[PBEsol+D3(BJ)] Ca₃SeTe₂ (P-6m2, No. 187): volume per atom = 28.2 Å3/atom